Computed values

r2SCAN+rVV10 with HSE06 band edges gives ferroelectric orthorhombic ZrO₂(100) with a ZrB₁₂(100) overlayer (remark: this method failed a lab check: a barrier's change between two metals on one substrate) a Schottky barrier Φn of 1.74 eV and a Schottky barrier Φp of 3.77 eV.

r2SCAN with hybrid band edges gives a-Zn₀.₉Hf₀.₁O₁.₁ on a 4H-SiC substrate (remark: a learned potential made the glass; this method failed a lab check: barrier for electrons) a ΔEc (insulator relative to the semiconductor) of -1.536 eV.

r2SCAN+rVV10 with HSE06 band edges predicts that SnO(001) with an Y₂C₃(100) overlayer (remark: this method failed a lab check: a barrier's change between two metals on one substrate) has a Schottky barrier Φn of -0.28 eV and a Schottky barrier Φp of 0.53 eV.

r2SCAN+rVV10 with HSE06 band edges gives SrBiO₃(101̄) with a TaB₂(101̄1) overlayer (remark: this method failed a lab check: a barrier's change between two metals on one substrate) a Schottky barrier Φn of -0.26 eV and a Schottky barrier Φp of 1.35 eV.

r2SCAN with HSE06 band edges gives Ni₃Si/Si(001), with segregated O (remark: this method failed its lab check) a Schottky barrier Φn of 0.57 eV and a Schottky barrier Φp of 0.55 eV.

r2SCAN with HSE06 band edges gives CuAl₂/c-BN(001) (remark: this method failed its lab check) a Schottky barrier Φn of 2.72 eV and a Schottky barrier Φp of 3.06 eV.

r2SCAN with HSE06 band edges predicts that LaPt₂/SiGe(001) (remark: this method failed its lab check) has a Schottky barrier Φn of 0.55 eV and a Schottky barrier Φp of 0.48 eV.

r2SCAN+rVV10 with HSE06 band edges predicts that hexagonal CuAlO₂(101̄0) with a Sb₂Te(0001) overlayer (remark: this method failed a lab check: a barrier's change between two metals on one substrate) has a Schottky barrier Φn of 1.68 eV and a Schottky barrier Φp of 1.83 eV.